DFT results

## gas-phase reaction InH2Me → InH2 + Me
PBE0-D3(BJ) results
remark: not checked against measurements
bond dissociation enthalpy at 298 K: 260.9 kJ/mol
reaction entropy at 298 K and 1 bar: 138 J/(mol K)

## fcc Ir(111) / Ti-terminated C49 TiSi2(010) junction, stack given from the bottom upwards, 12:6 matched surface cells, coherency strain up to 2.1%, azimuthal misorientation 14° between successive crystals' close-packed rows
LAK + Landauer transport results
remark: the same calculation in r2SCAN missed its lab check on sharp joins of pure metals; an idealized interface; may not be converged
specific resistance: 7.58 fΩ m²
mean electron reflection probability (incident from the lower Ir): 94.8 %
mean electron reflection probability (incident from the upper TiSi2): 54.0 %
Landauer conductance per area: 0.09811 ×10¹⁵ S/m²

## atomic N adsorbed on amorphous SiO2 with 4.1 Si-CH3 per nm², coverage 0.69 per nm², reacted: CH3N (with CH3 from the surface, on Si)
RPBE-D3//r²SCAN+rVV10 results
remark: not checked against measurements; one small patch, and a learned potential made the glass; other products may be lower
reactive adsorption energy from the gas (negative if exothermic): -3.64 eV

## the aqueous cleavage of the Si-O bond of Si(SiH3)3-OH (a cluster model of silicon) by HF2⁻, 3 further explicit waters, etchant at 1 mol/L, associative path
PBE0-D3(BJ)/SMD//B3LYP-D4 results
remark: this method missed its lab check
Gibbs energy barrier at 25 °C (largest rise from the reactants or any minimum reached first): 59.2 kJ/mol
log10 of the Eyring rate per bond in s⁻¹ (25 °C, 1 mol/L of etchant): 2.4

## the reaction Ti(CH3)F3* → TiF3* + CH3* on Al-terminated γ-TiAl(110)
harmonic transition-state theory on RPBE//rev-vdW-DF2 results
log10 of the forward rate constant in s⁻¹ (200 °C): 3.7
log10 of the forward rate constant in s⁻¹ (300 °C): 5.5
log10 of the forward rate constant in s⁻¹ (400 °C): 6.7

## amorphous oxide with a metal composition of In:Ga:Zn = 1:1:2, O atom (bonded to 2 In and 2 Zn at 1.91 to 2.32 Å), no defects, quench #4
r²SCAN with semicore states results
remark: such values missed their lab check; a learned potential made the glass
quadrupole coupling C_Q of ¹⁷O: -2.49 MHz

## the aqueous equilibrium [Fe(H2O)6]³⁺ + CH3O3S⁻ ⇌ [Fe(CH3O3S)(H2O)5]²⁺ + H2O, ligand, in any protonation state: methanesulfonate
PBE0-D3(BJ)/SMD//B3LYP-D4 with 12 explicit outer waters results
remark: the same calculation in ωB97M-V/SMD missed its lab check; the method's mean absolute error on like measurements is 2.2 log units
log10 of the binding constant at 25 °C: 2.8

## the gas-phase dissociative electron attachment e⁻ + BeI2 → BeI + I⁻
ωB97M-V//ωB97X-D3(BJ) results
remark: not checked against measurements
thermochemical threshold energy at 0 K: 1.10 eV

## short-circuited W(110)/Hf0.5Zr0.5O2(001)/W(110) capacitor with a polar Pca2_1 film, 8 cation planes thick, ordered alloy, bcc W strained to fit the film, abrupt single-domain model, polarization counted from cubic fluorite, with 1/2 O added for each outermost cation at its top interface, at the top electrode
PBEsol on r²SCAN+rVV10 geometries results
remark: the same calculation in r2SCAN+rVV10 missed its lab check; includes any change in the interface's bonding
change in the electron barrier on polarization switching (pointing away from the electrode minus toward it): 0.25 eV

## AlH3(N(CH3)3) adsorbed on Al-terminated θ-CuAl2(001) precovered with 1.1 acac per nm², 1.83 nm² cell, acac: acetylacetonate
RPBE//rev-vdW-DF2 results
remark: the same calculation in rev-vdW-DF2 missed its lab check on clean surfaces; the clean surface's cell may differ in width
change in adsorption energy from the clean surface (positive if weaker): 0.26 eV

## random wurtzite Ga0.5In0.5N alloy
r²SCAN results
mean Bader charge of In: 1.56 e
mean Bader charge of Ga: 1.65 e
mean Bader charge of N: -1.61 e

## MoO2Cl2 adsorbate on a clean GaN(10-10) substrate, coverage 1.01 per nm², reacted: split into MoO2Cl (on Ga and N) and Cl (on Ga), 1 Mo-Cl bond opened
ωB97M-V//r²SCAN+rVV10 results
remark: not checked against measurements; other products may be lower
reactive adsorption energy from the gas (negative if exothermic): -3.61 eV

## gas-phase reaction Al(CH3)ClF → Al(CH3)Cl + F
rev-vdW-DF2//PBE0-D3(BJ) results
remark: not checked against measurements
reaction enthalpy at 298 K: 658.0 kJ/mol

## Si3Ge (P-4m2) with Ga on 2.08% of the Ge sites (2.5×10²⁰ cm⁻³), ordered alloy, periodic array of neutral dopants, at the undoped r2SCAN lattice
r²SCAN results
remark: not checked against measurements
mean linear lattice strain if the cell were freed: 0.004 %
lattice strain along c if the cell were freed: 0.047 %
lattice strain perpendicular to c if the cell were freed: -0.018 %
linear lattice strain per dopant density: 0.15 Å³
computed change in the band gap from the dopants' lattice strain alone: -0.003 eV

## bare tungsten(110), reaction Ta(NtBu)(NMe2)3 → Ta(NtBu)(NMe2)2* + NMe2* (Ta(NtBu)(NMe2)3 = (tert-butylimido)tris(dimethylamido)tantalum) at a full inhibitor layer of butanethiol (bound by BuSH → C4H9* + S* + ½ H2; 2.7 per nm²), less one molecule per cell,, 1.48 nm² periodic slab model
optB88-vdW//r²SCAN+rVV10 results
remark: not checked against measurements; a higher saddle may lie on the way; the inhibitors move aside, over an unknown barrier
transition-state energy (relative to the separated reactants): -1.06 eV
activation barrier (from the adsorbed state): -0.05 eV
shift of the transition-state energy by the inhibitor (inhibited less uninhibited surface, each at its best site): 2.66 eV

## amorphous Al2O3 surface bearing 7.2 OH groups per nm², reaction O-H* + MoF6 → O-MoF5* + HF at a full inhibitor layer of (dimethylamino)trimethylsilane (bound by SiMe3(NMe2) + H* → SiC3H9* + C2H7N; 2.7 per nm²), less one molecule per cell,, at a gas pressure of 10 Pa, in a 1.11 nm² simulation cell
transition-state theory on optB88-vdW//r²SCAN+rVV10 results
remark: not checked against measurements; one patch of a glass that a learned potential made; the slab has a lower form; with estimated vibrations
Arrhenius activation energy of the reaction from the adsorbed state (400 °C): 0.66 eV
log10 of the rate constant of the reaction from the adsorbed state in s⁻¹ (400 °C): 8.3
log10 of the reverse rate constant in s⁻¹ (400 °C): 4.1
log10 of the reaction probability per collision (400 °C): -2.6